DFT results

gas-phase reaction TeH(OEt) → TeH2 + MeCHO
functional: ωB97M(2)//PBE0-D3(BJ)
remark: not checked against measurements
ΔH‡ (298 K), one step: 257.1 kJ mol⁻¹

gas-phase reaction MoHCl3 → MoCl2 + HCl
functional: r2SCAN-D4//PBE0-D3(BJ)
remark: not checked against measurements; the products need a change of spin
ΔH‡ (298 K), one step: 262.4 kJ mol⁻¹

the gas-phase protolysis ZrCl4 + H2O2 → Zr(OOH)Cl3 + HCl
functional: r2SCAN-D4//ωB97X-D3(BJ)
remark: the same calculation in ωB97M-V missed its lab check on activation energies; the saddle lies below the separated products
singlet TS enthalpy relative to isolated reactants (T = 298 K): -18.1 kJ mol⁻¹

gas-phase reaction Ge(hmds)2 + HF → GeF(hmds) + SiMe3(NHSiMe3), hmds: bis(trimethylsilyl)amido
functional: ωB97M-V//PBE0-D3(BJ)
remark: not checked against measurements; the reactants first form a complex; the barrier from the reactants' complex may be much higher
ΔH^‡ at 298 K for one step, referenced to isolated reactants: -13.2 kJ mol⁻¹
ΔG‡ (298 K, 1 bar), one step, relative to separated reactants: 31 kJ mol⁻¹
ΔG‡ (500 K, 1 bar), one step, relative to separated reactants: 61 kJ mol⁻¹
ΔG‡ (700 K, 1 bar), one step, relative to separated reactants: 92 kJ mol⁻¹

SiH₂I₂ + CH₃OH → SiH₂IOCH₃ + HI (gas-phase protonolysis)
functional: CCSD(T)//ωB97X-D3(BJ)
remark: the same calculation in ωB97M-V missed its lab check on activation energies; a lower saddle may exist; its basis overbinds saddles with such heavy atoms, so the barrier is probably too low
singlet TS enthalpy relative to isolated reactants (T = 298 K): 47.9 kJ mol⁻¹

gas-phase reaction PdCp(allyl) + H2O → Pd(allyl)(OH) + CpH
functional: r2SCAN-D4//PBE0-D3(BJ)
remark: not checked against measurements; the saddle lies below the separated products; the barrier from the reactants' complex may be much higher
ΔH^‡ at 298 K for one step, referenced to isolated reactants: 45.1 kJ mol⁻¹

gas-phase reaction Rh(iPr-amd)(CO)2 + NH3 → Rh(NH2)(CO)2 + HiPr-amd, iPr-amd: N,N'-diisopropylacetamidinato
functional: r2SCAN-D4//PBE0-D3(BJ)
remark: not checked against measurements; the saddle lies below the separated products; the barrier from the reactants' complex may be much higher
ΔH^‡ at 298 K for one step, referenced to isolated reactants: -1.0 kJ mol⁻¹

gas-phase reaction Al(dmap)I2 → Al(CH3N(CH2)CH3)I2 + CH3CHO, dmap: 1-dimethylamino-2-propoxide
functional: rev-vdW-DF2//PBE0-D3(BJ)
remark: the same calculation in ωB97M-V missed its lab check on main-group barriers; the saddle lies below the separated products
enthalpy of activation at 298 K for a single step: 238.8 kJ mol⁻¹

gas-phase reaction Al(NHtBu)3 → Al(NH2)(NHtBu)2 + Me2C=CH2
functional: PBE0-D3(BJ)
remark: not checked against measurements
ΔH‡ (298 K), one step: 266.1 kJ mol⁻¹
entropy of activation at 298 K and 1 bar (one step): 6 J/(mol K)

gas-phase protolysis Mo(N(CH3)2)4 + HCl → Mo(N(CH3)2)3Cl + HN(CH3)2
functional: PW6B95-D3(BJ)//ωB97X-D3(BJ)
remark: the same calculation in ωB97M-V missed its lab check on activation energies
singlet TS enthalpy relative to isolated reactants (T = 298 K): -7.6 kJ mol⁻¹

gas-phase reaction IrO2 → Ir + O2
functional: rev-vdW-DF2//PBE0-D3(BJ)
remark: the same calculation in ωB97M-V missed its lab check on main-group barriers; the saddle lies below the separated products
enthalpy of activation at 298 K for a single step: 447.2 kJ mol⁻¹

the gas-phase reaction Ti(OMe)4 + NH3 → Ti(NH2)(OMe)3 + MeOH
functional: PBE0-D3(BJ)
remark: not checked against measurements; the saddle lies below the separated products; the barrier from the reactants' complex may be much higher
ΔH^‡ at 298 K for one step, referenced to isolated reactants: 45.8 kJ mol⁻¹
activation entropy ΔS‡ at 298 K and 1 bar, elementary step, referenced to the isolated reactants: -167 J/(mol K)

the gas-phase reaction NbF5 + SiH4 → NbHF4 + SiH3F
functional: r2SCAN-D4//PBE0-D3(BJ)
remark: not checked against measurements
ΔH^‡ at 298 K for one step, referenced to isolated reactants: 71.0 kJ mol⁻¹

the gas-phase reaction TaHI4 → TaI3 + HI
functional: ωB97M-V
remark: not checked against measurements; spin-contaminated; the products need a change of spin
ΔH‡ (298 K), one step: 214.5 kJ mol⁻¹
one-step activation free energy at 298 K and 1 bar: 211 kJ mol⁻¹
one-step activation free energy at 500 K and 1 bar: 209 kJ mol⁻¹
one-step activation free energy at 700 K and 1 bar: 208 kJ mol⁻¹
entropy of activation at 298 K and 1 bar (one step): 12 J/(mol K)

the gas-phase reaction HfCl4 + Si(NH2)3 → HfCl3 + SiCl(NH2)3, second reactant: a molecular model of a K centre, which is a threefold Si with an unpaired electron; surface modeled: silicon nitride
functional: PBE0-D3(BJ)//ωB97X-D3(BJ)
remark: not checked against measurements; the saddle lies below the separated products; another of the model's groups binds in the highest saddle, which may lie too low; strong spin-orbit coupling is left out
298 K activation enthalpy for the doublet channel measured from the separated-reactant asymptote: -75.3 kJ mol⁻¹

gas-phase reaction V(OtBu)4 + H2O → V(OH)(OtBu)3 + tBuOH
functional: ωB97M(2)//PBE0-D3(BJ)
remark: not checked against measurements; the barrier from the reactants' complex may be much higher
ΔH^‡ at 298 K for one step, referenced to isolated reactants: 40.6 kJ mol⁻¹